DFT results

PBE+D3(BJ) gives an ultrathin sheet of monoclinic ordered Mg₀.₅Zn₀.₅Cl₂ (C2/m) (1-layer-thick film) an ionization potential (IP) of 7.89 eV.
hybrid DFT (HSE06) predicts that a neutral Te vacancy in a sheet of WTe2 (36-atom cell) (remark: doubtful) has an ionization potential (IP) of 5.10 eV.
rSCAN gives the (111) surface of silicon (15.7 Å film with H-terminated surfaces) an ionization potential (IP) of 4.92 eV.
DFT (r2SCAN) gives the (11-20) surface of InBNSb (R3m) (3.6 Å film) an ionization potential (IP) of 4.93 eV.
rev-vdW-DF2 gives an ultrathin sheet of trigonal Ge₂SbAlS₅ (P3m1) (1-layer-thick film) (remark: doubtful) an ionization potential (IP) of 5.09 eV.
WC gives the (11-20) surface of rhombohedral WSiC₂ (R3m) (thickness t = 6.2 Å) an ionization potential (IP) of 4.64 eV.
DFT-PBEsol gives the (010) surface of M-type yttrium tantalate (thickness t = 11.1 Å) an ionization potential (IP) of 6.97 eV.
HSE06@PBE predicts that the (11-20) surface of trigonal ordered Cd₀.₅Mg₀.₅Te (P3m1) (thickness t = 4.6 Å) has an ionization potential (IP) of 6.28 eV.